DFT results

1. ferromagnetic Ni(100) slab with one Pd-for-Ni substitution 3.4 Å below the surface: rev-vdW-DF2 height of Pd relative to the top atomic plane of the clean surface -3.42 Å, off-center displacement of Pd 0.03 Å, distance from the palladium atom to its nearest nickel neighbor 2.51 Å, Pd Bader charge -0.31 e, ΔM_slab -0.2 μ_B, maximum relaxation distance of any host atom 0.09 Å
2. Cu(100) with one Cu atom 3.6 Å below the surface replaced by Pd: rev-vdW-DF2 height of Pd relative to the top atomic plane of the clean surface -3.53 Å, off-center displacement of Pd 0.03 Å, distance from the palladium atom to its nearest copper neighbor 2.58 Å, Pd Bader charge -0.38 e, maximum relaxation distance of any host atom 0.07 Å
3. Pd in place of one Si atom 0.6 Å below the Ni-terminated δ-Ni2Si(100) surface, axes b < a < c: rev-vdW-DF2 height of Pd relative to the top atomic plane of the clean surface -0.80 Å, off-center displacement of Pd 0.21 Å, distance from the palladium atom to its nearest nickel neighbor 2.39 Å, Pd Bader charge -0.33 e, maximum relaxation distance of any host atom 0.19 Å
4. one Pd atom replacing an N atom in the topmost plane of the TiN(100) surface, Pd moves off-site on relaxation: rev-vdW-DF2 height of Pd relative to the top atomic plane of the clean surface 1.33 Å, off-center displacement of Pd 1.33 Å, distance from the palladium atom to its nearest titanium neighbor 2.67 Å, Pd Bader charge -0.98 e, maximum relaxation distance of any host atom 0.13 Å
5. Pd in place of one Ir atom 4.6 Å below the stepped Ir(211) surface: rev-vdW-DF2 height of Pd relative to the top atomic plane of the clean surface -4.59 Å, off-center displacement of Pd 0.01 Å, distance from the palladium atom to its nearest iridium neighbor 2.73 Å, Pd Bader charge 0.02 e, maximum relaxation distance of any host atom 0.03 Å